Calculated properties

Calculations on a neutral Cu interstitial defect (Cu$_\text{i}$) in tetragonal Ba$_2$ScTaO$_6$ [P4/mmm, no. 123] (30 atoms per supercell, pure elements as reference) with MACE-MPA-0+D3(BJ) (machine-learned potential) yield a formation energy of 4.75 eV. Calculations on a H dopant on a N site (H$_\text{N}$) in orthorhombic Ta$_2$CN [Pmma, no. 51] (1 in every 8 substituted) with RPBE (remark: doubtful: it includes the strain energy of another functional's geometry) yield a substitution energy of 2.94 eV. With LDA, we obtain for GeBiSbTe4 [R3m, rhombohedral] an elastic constant C13 of 28.34 GPa, an elastic constant C33 of 55.05 GPa, an elastic constant C44 of 37.37 GPa and a Poisson's ratio (Hill average) of 0.224. Calculations on the (110) facet of tetragonal ScVMnCo [P4mm, no. 99] (slab thickness = 8.3 Å) with PBEsol (remark: doubtful) yield a surface energy of 2.23 J/m2. Calculations on the (10$\bar{1}$1) facet of hcp Rh (slab thickness = 10.4 Å) with LDA (remark: doubtful: it includes the strain energy of another functional's geometry) yield a surface energy of 2.72 J/m2. Calculations on a neutral Li interstitial in In6Se5S [P1] (36-atom cell, from the pure elements) with SevenNet-l3i5+D3(BJ) (machine-learned potential) yield a formation energy of -1.61 eV. With PBEsol+U, we obtain for rhombohedral CsMnCl$_3$ [R3m, no. 160] a largest spin moment on one atom of 4.423 μB. With PBEsol, we obtain for an Al dopant on a Cd site (Al$_\text{Cd}$) in rhombohedral ordered Mg$_{0.5}$Cd$_{0.5}$S [R$\bar{3}$m, no. 166] (1 in every 7 substituted) a substitution energy of -0.29 eV. With optB86b-vdW+U, we obtain for the (100) surface of TiWO4 [I-4m2] (7.8 Å film) (remark: doubtful) a work function of 3.80 eV. With PBEsol, we obtain for the (010) facet of monoclinic InSn [C2/m, no. 12] (slab thickness = 6.6 Å) a surface energy of 0.42 J/m2. With PBEsol, we obtain for the (111) facet of body-centered cubic Au (slab thickness = 3.7 Å) a mean distance to the nearest neighbour of 2.678 Å, a distance between the film's outermost nuclei of 2.622 Å and a shortest distance between two atoms of 2.622 Å. With LDA (VWN), we obtain for the (001) facet of rock-salt AlAs (slab thickness = 7.9 Å) (remark: doubtful: it includes the strain energy of another functional's geometry) a surface energy of 0.69 J/m2. Calculations on the (0001) facet of hexagonal NaMo$_3$S$_3$ [P6$_3$/m, no. 176] (slab thickness = 8.9 Å) with PBE yield an ionization energy of 4.40 eV. With r²SCAN, we obtain for the (10$\bar{1}$0) facet of hexagonal ordered Si$_{0.5}$Sn$_{0.5}$ [P6$_3$mc, no. 186] (H-capped slab of thickness 3.7 Å) a distance between the film's outermost nuclei other than H of 1.162 Å and a shortest distance between two atoms other than H of 2.576 Å. Calculations on trigonal Ba$_3$Zr$_2$SnO$_9$ [P$\bar{3}$m1, no. 164] with MACE-MPA-0 (machine-learned potential) yield a bulk modulus of 143 GPa. Calculations on the (100) facet of orthorhombic Co$_3$Pd [Imm2, no. 44] (slab thickness = 5.1 Å) with PBEsol yield a net magnetic moment of 1.49 μB/atom. Calculations on tetragonal ordered In$_{0.8}$Ga$_{0.2}$Sb [I$\bar{4}$m2, no. 119] with HSE06 yield a calculated smallest direct gap of 0.251 eV. In experiments on In0.8Ga0.2Sb (alloy, F-43m), the band gap is 0.23 eV (polycrystal, 300 K, electrical and optical). Calculations on the (11$\bar{2}$0) facet of rhombohedral Pb$_2$SnCd$_2$S$_5$ [R3m, no. 160] (slab thickness = 8.0 Å) with PBEsol yield an ionization energy of 4.85 eV. With PBE, we obtain for hexagonal CoAg [P$\bar{6}$m2, no. 187] a density of states within about 0.2 eV of the Fermi level of 1.104 states/eV per atom, a mean Fermi velocity of 3.134 10⁵ m/s, a spin polarisation near the Fermi level of -73.15 % and a largest spin moment on one atom of 1.780 μB. With r²SCAN, we obtain for a neutral H interstitial defect (H$_\text{i}$) in orthorhombic Ta$_2$O$_5$ [Pbam, no. 55] (28-atom supercell) a calculated widest gap near the Fermi level of 3.472 eV and a calculated gap between filled and empty levels of 0.000 eV. In the lab, undoped Ta2O5 (phase not stated) shows a band gap of 3.9 eV. With PBEsol, we obtain for the (0001) facet of trigonal SnO$_2$ [P3$_1$21, no. 152] (slab thickness = 8.3 Å) an ionization energy of 7.42 eV. In experiments on SnO2 (P42/mnm), the ionisation energy is 8.6 eV. With PBE, we obtain for a Zn dopant on a Li site (Zn$_\text{Li}$) in tetragonal LiSr$_4$Mg [I422, no. 97] (1 in every 4 substituted) a density of states within about 0.4 eV of the Fermi level of 1.000 states/eV per atom. With HSE06, we obtain for a sheet of PtS2 [P-3m1] (4 layers) an electron affinity of 4.84 eV. With PBEsol, we obtain for the (100) surface of Mg5ZnO6 [C2/m] (12.7 Å film) a surface energy of 1.00 J/m2.